DFT results

Formula & Theory & Remark & Result \\
\hline
AgMo on amorphous HfSiO4 & r²SCAN & a learned potential made the glass; this method failed a lab check: effective work function on HfO₂ & effective work function 4.03 eV \\
MoTeSe on PtSeTe & HSE06 with r2SCAN's spin-orbit shift & - & calculated lower sheet's gap 1.13 eV; calculated upper sheet's gap 1.59 eV \\
Fm-3m Li2S(110) on I-42d CuInS2(110) & r2SCAN+rVV10 with HSE06 band edges & - & valence offset (film less substrate) -1.30 eV; conduction offset (film less substrate) 1.84 eV \\
film of NiS (10$\bar{1}$1) on MgF$_{2}$ (100) & r2SCAN+rVV10 & this method failed a lab check: work of separation & work of separation 0.170 J/m² \\
I-42d MgSiAs2(101) on F-43m GaAs(110) & r2SCAN+rVV10 & - & work of separation 0.879 J/m²; shortest distance across 2.36 Å; interface dipole -0.0716 eV \\
film of MgSc$_{2}$S$_{4}$ (110) on CuInS$_{2}$ (110) & r2SCAN+rVV10 & - & work of separation 0.614 J/m²; shortest distance across 2.43 Å; interface dipole -0.727 eV \\
film of Al (100) on NaI (100) & r2SCAN+rVV10 & - & shortest distance across 3.54 Å; interface dipole 0.269 eV \\
P4mm PbTiO3(210) on I4/mmm Ba2PbO4(001) & r2SCAN+rVV10 & - & work of separation 1.74 J/m²; shortest distance across 1.85 Å; interface dipole 2.49 eV \\
Cmm2 V2MoO8(010) on I41/amd TiO2(101), fit 2 & r2SCAN+rVV10 with HSE06 band edges & - & valence offset (film less substrate) 0.777 eV; conduction offset (film less substrate) -0.868 eV \\
film of GaGeTe (0001) on CaZn$_{2}$P$_{2}$ (0001) & r2SCAN+rVV10 & - & work of separation 0.433 J/m²; shortest distance across 2.95 Å; interface dipole -0.807 eV \\
film of CuAl$_{2}$ (110) on Co$_{2}$Al$_{9}$ (101) & r2SCAN+rVV10 & - & work of separation 2.68 J/m²; shortest distance across 2.30 Å; contact potential 0.279 eV \\
Cu host with Mo solute at T = 550 K & r²SCAN & - & free energy of segregation to grain boundaries -0.449 eV; segregation energy at the deepest site -0.563 eV; volume added per dissolved atom 5.63 Å³ \\